| compound | functional | remark | result |
|---|---|---|---|
| conversion of adsorbed WOF4 and adsorbed SiI3 into adsorbed WOF3 and adsorbed SiFI3 on Si-terminated tetragonal WSi2(112) | rev-vdW-DF2 | further bonds break past the saddle | tungsten-fluorine distance in the activated complex (bond being broken) 2.01 Å; length of the forming F-Si bond in the transition state 2.19 Å; TS imaginary mode frequency with a frozen slab (absolute value) 186 cm-1; net Bader charge of the adsorbate at the transition state -0.48 e; zero-point energy contribution to the forward activation barrier -0.03 eV |
| WOF$_4$* + AlH$_3$* → AlH$_3$F* + WOF$_3$* on W(110) | rev-vdW-DF2 | - | tungsten-fluorine distance in the activated complex (bond being broken) 2.09 Å; length of the forming F-Al bond in the transition state 2.39 Å; TS imaginary mode frequency with a frozen slab (absolute value) 155 cm-1; net Bader charge of the adsorbate at the transition state -1.85 e; zero-point energy contribution to the forward activation barrier -0.02 eV |